First-principles data

At the DFT (PBEsol) level, EuSnF7 in P21, monoclinic shows a maximum site-projected spin moment of 5.934 μB.
According to DFT-LDA, Ag2FeGeSe4 in Pm has a maximum site-projected spin moment of 3.286 μB.
At the HISS level, Ba2HoNbO6 in Fm-3m, cubic shows a maximum site-projected spin moment of 3.934 μB.
According to HISS, a (100) slab of BaTiNiAs2 (thickness t ≈ 12 Å) has a maximum site-projected spin moment of 0.885 μB.
According to DFT (r2SCAN), the (11-20) surface of Ta2VO6 in P-31m (5.2 Å film) has a maximum site-projected spin moment of 1.988 μB.
According to HISS, the (100) surface of BaMnAs2O8 in C2/m (4.0 Å film) (remark: not the ground state) has a maximum site-projected spin moment of 2.338 μB.
At the hybrid DFT (HSE06) level, the BaRuPtO6 (11-20) surface in P312, trigonal (7.9 Å thick film) shows a maximum site-projected spin moment of 0.908 μB.
According to DFT (r2SCAN), H4CoO2Br2 in C2/m has a maximum site-projected spin moment of 2.575 μB.
At the LDA+U level, the MnZnF4 (010) surface in P21/c, monoclinic (9.6 Å thick film) (remark: not the ground state) shows a maximum site-projected spin moment of 4.676 μB.
According to r2SCAN+D3(BJ), CuC4N2H4Cl2 in C2/m, monoclinic has a maximum site-projected spin moment of 0.608 μB.
At the SOGGA level, CoS2O6F2 in P-3, trigonal shows a maximum site-projected spin moment of 2.640 μB.
At the LDA+U level, PuO2 in Fm-3m, cubic shows a maximum site-projected spin moment of 4.324 μB.
At the DFT (PBEsol) level, Cs2IrOCl5 in Cmcm, orthorhombic shows a maximum site-projected spin moment of 0.782 μB.
At the DFT (r2SCAN) level, the (11-20) surface of BaIrSbO6 in P312 (5.3 Å film) shows a maximum site-projected spin moment of 0.000 μB.
According to optPBE-vdW, TiVCl6 in C2/m, monoclinic has a maximum site-projected spin moment of 2.174 μB.
At the HLE17 level, the KSmPdO3 (100) surface in C2/m, monoclinic (6.3 Å thick film) shows a maximum site-projected spin moment of 5.255 μB.